DFT results

Task: estimate the r2SCAN on r2SCAN+rVV10 geometries result for a surface Ru atom (bonded to 9 Ru, and to Co of the adsorbate; level with the adsorbate-free surface's top heavy atom) beside reacted CoCp(CO)2 (split into C6H5CoO (on Ru) and CO (on Ru)) on clean Ru(0001) surface (coverage 0.99 × 10¹⁴ cm⁻²) (remark: other products may be lower).
Answer: Bader charge of Ru (ground state) -0.04 e and Bader charge of Ru (with the core hole, counting its charge) -0.33 e